Computed values

| Compound | Case | Method | Remark | ⁷⁵As isotropic hyperfine coupling constant a_iso [MHz] | ⁷⁵As anisotropic HFCC (A∥ − A_iso)/2 [MHz] |
|---|---|---|---|---|---|
| gallium arsenide | vacant Ga site (VGa), charge -2, spin 1/2, about C3v symmetry, nucleus: As with 3 Ga at 2.45 to 2.46 Å, with the most spin | PBEsol on HSE06 geometries | sensitive to the k-mesh; the isotropic part lacks core polarization; in a test radical the isotropic part was over 25% off the all-electron value | 260 | 112 |